Ni2AuGa, (100) film, about 9 Å thick (on the ordered crystal's own axes), with Pt for the outermost Ni; r2SCAN meta-GGA; N(E) within ~0.2 eV of EF 0.476 states/eV per atom
Ni5PPt6 (001) surface in #71, 5.7 Å thick; r2SCAN meta-GGA; N(E) within ~0.2 eV of EF 0.977 states/eV per atom; DOS spin polarization near EF -58.00 %; maximum spin magnetic moment on a single atom 1.142 μ_B
Bi2Ti4V (101) surface in #140, 11.4 Å thick; GGA-PBEsol; N(E) within ~0.2 eV of EF 0.916 states/eV per atom; DOS spin polarization near EF 16.05 %; maximum spin magnetic moment on a single atom 0.493 μ_B
Co2Pt (001) surface in #141, 5.5 Å thick; r2SCAN meta-GGA; N(E) within ~0.2 eV of EF 0.714 states/eV per atom; DOS spin polarization near EF -72.22 %; maximum spin magnetic moment on a single atom 2.140 μ_B
GaIn2Sr4, film, in (10-11) orientation,, roughly 14 angstroms thick, using the ordered phase's crystallographic axes; optB88-vdW; N(E) within ~0.2 eV of EF 0.909 states/eV per atom
Ga2MgY2 (100) surface in #127, 3.7 Å thick; HISS+SOC; N(E) within ~0.2 eV of EF 0.894 states/eV per atom
Ge2RuW (110) surface in #225, 8.6 Å thick; r2SCAN meta-GGA; N(E) within ~0.2 eV of EF 0.800 states/eV per atom
HfNiP (11-20) surface in #194, 7.4 Å thick; r2SCAN meta-GGA; N(E) within ~0.2 eV of EF 0.611 states/eV per atom
MgSnZr in #129; DFT-LDA; N(E) within ~0.2 eV of EF 0.488 states/eV per atom
BCo2Fe, film, in (010) orientation,, about 10 Å thick, with palladium in place of the outermost cobalt; GGA-PBEsol; N(E) within ~0.2 eV of EF 0.897 states/eV per atom; DOS spin polarization near EF -53.29 %; maximum spin magnetic moment on a single atom 2.332 μ_B
Au4MgTi in #123; HSE12s; N(E) within ~0.2 eV of EF 0.420 states/eV per atom
CoGeMn (10-10) surface in #194, 13.9 Å thick; HISS; N(E) within ~0.2 eV of EF 0.288 states/eV per atom; DOS spin polarization near EF -23.23 %; maximum spin magnetic moment on a single atom 4.010 μ_B
Ga2HfY2 (100) surface in #127, 10.9 Å thick; r2SCAN+SOC; N(E) within ~0.2 eV of EF 0.960 states/eV per atom
CuMoNi2 in #123; mBEEF; N(E) within ~0.2 eV of EF 0.709 states/eV per atom; mean Fermi speed 3.779 10⁵ m/s
In2Sn in #12; MS-B86bl (remark: doubtful); N(E) within ~0.2 eV of EF 0.433 states/eV per atom
PtRuTa2 (100) surface in #139, 8.1 Å thick; HISS+SOC; N(E) within ~0.2 eV of EF 0.692 states/eV per atom
Al2Ge2Nd in #164; GGA-PBEsol (remark: doubtful); N(E) within ~0.2 eV of EF 1.444 states/eV per atom
Ag5AlLa6, film, in (010) orientation,, thickness ≈ 8 Å, indexed as {110} in the underlying cubic cell, Au substituted for the outermost Ag; r2SCAN meta-GGA; N(E) within ~0.2 eV of EF 0.868 states/eV per atom
Co2SiTi, film, in (110) orientation,, about 8 Å thick, with iron in place of the outermost cobalt; r2SCAN meta-GGA (remark: doubtful); N(E) within ~0.2 eV of EF 0.716 states/eV per atom
CrP, film, in (100) orientation,, about 9 Å thick, with molybdenum in place of the outermost chromium; r2SCAN meta-GGA; N(E) within ~0.2 eV of EF 0.839 states/eV per atom
Ba2O6ReSr (010) surface in #12, 6.0 Å thick; HSE03 (remark: doubtful: the average over energy may be far from the value at the Fermi level itself, and can even change the other way); N(E) within ~0.2 eV of EF 0.527 states/eV per atom
AuGe2Zr2 (100) surface in #127, 13.6 Å thick; r2SCAN+SOC; N(E) within ~0.2 eV of EF 0.530 states/eV per atom
GePtSc (001) surface in #62, 14.8 Å thick; r2SCAN-L (remark: doubtful); N(E) within ~0.2 eV of EF 0.496 states/eV per atom
AgSe3Sn2 in #71; r2SCAN meta-GGA; N(E) within ~0.2 eV of EF 0.336 states/eV per atom
Al3NbNi2 in #123; GGA-PBEsol; N(E) within ~0.2 eV of EF 0.398 states/eV per atom; G_VRH 84.95 GPa; polycrystalline Young's modulus (Hill) 217.8 GPa; c11 263.6 GPa; c12 105.6 GPa; c13 135.6 GPa
Pt4Ag in C2/m; GGA-PBEsol; N(E) within ~0.2 eV of EF 1.410 states/eV per atom
AgAl3Ga2 (010) surface in #12, 13.0 Å thick; mBEEF; N(E) within ~0.2 eV of EF 0.341 states/eV per atom
Cu2SbTe3 in Cc, (010) surface, 14.7 Å film; r2SCAN meta-GGA; N(E) within ~0.2 eV of EF 0.467 states/eV per atom
IrPdSi2 in #11; r2SCAN+SOC; N(E) within ~0.2 eV of EF 0.210 states/eV per atom
In2NZr4 (101) surface in #141, 8.7 Å thick; DFT-LDA; N(E) within ~0.2 eV of EF 0.943 states/eV per atom
AuGaZr4 (101) surface in #124, 8.4 Å thick; r2SCAN+SOC; N(E) within ~0.2 eV of EF 0.966 states/eV per atom
Au2Bi3 (0001) surface in #194, 6.7 Å thick; r2SCAN meta-GGA (remark: doubtful); N(E) within ~0.2 eV of EF 0.801 states/eV per atom